| Compound | Symmetry | Theory | Incompressibility [GPa] |
|---|---|---|---|
| Cs2HgS | Fm-3m | r2SCAN+rVV10 | 20 |
| tetragonal AlSbO₄ (aluminum antimonate) | #113 | r2SCAN+rVV10 | 227 |
| trigonal N2 Te1 Zr2 | #164 | r2SCAN+rVV10 | 144 |
| orthorhombic Ba2 Ge1 S4 | #62 | r²SCAN | 35 |
| Ti3Mn2H2 | I4/mmm | GGA-PBEsol | 171 |
| monoclinic ordered Hf₀.₅Ti₂.₅N₂ | #12 | r²SCAN | 216 |
| cubic Fe1 Ru1 Si1 Ta1 | #216 | r²SCAN | 240 |
| rhombohedral As2 Cd1 Pb2 | #166 | r2SCAN+rVV10 | 48 |
| orthorhombic O4 Se1 Te1 | #26 | r2SCAN+rVV10 | 38 |
| triclinic Ag1 H4 In2 O6 | #2 | r2SCAN+rVV10 | 116 |
| orthorhombic Ru4 Si3 | #62 | r²SCAN | 254 |
| Ti3Fe4Ge | Im-3m | GGA-PBEsol | 220 |
| hexagonal C3 Mo1 N3 Ti4 V1 | #194 | r²SCAN | 303 |
| NaMgTiTaO6 | R3 | GGA-PBEsol | 153 |
| alpha-ZrPt | - | r²SCAN | 178 |
| hexagonal Co1 Ga3 O6 | #187 | r2SCAN+rVV10 | 211 |
| tetragonal Be1 I4 Sr1 | #88 | r²SCAN | 24 |
| ScNb3O6 | P-62m | r²SCAN | 180 |
| monoclinic Ag1 Na7 Pd4 Se1 Te7 | #8 | r²SCAN | 30 |
| trigonal Ba1 Bi4 Cd2 Mg3 | #164 | r²SCAN | 38 |
| RbTlS3 | P21 | r2SCAN+rVV10 | 17 |
| sigma-nickel pyrophosphate | - | r2SCAN+U | 137 |
| Ni3Si2O5(OH)4 | P31m | r2SCAN+U | 72 |
| tetragonal P2 S6 Zr1 | #84 | r²SCAN | 25 |
| orthorhombic Ge1 Li2 Mn2 O5 | #62 | r²SCAN | 87 |
| rhombohedral Al3 Er2 Mn1 | #166 | r²SCAN | 83 |
| orthorhombic CsSb (cesium monoantimonide) | #19 | r2SCAN+rVV10 | 14 |
| hexagonal Ga3 Pd4 Y1 | #194 | r²SCAN | 133 |
| YScFe2Si2 | P4/nmm | r²SCAN | 91 |
| cubic Mn-I boracite (Mn₃B₇O₁₃I) | - | r2SCAN+U | 159 |
| tetragonal Br4 K1 Tl1 | #88 | r2SCAN+rVV10 | 15 |
| tetragonal Bi3 Co1 N3 Yb8 | #123 | r2SCAN+rVV10 | 73 |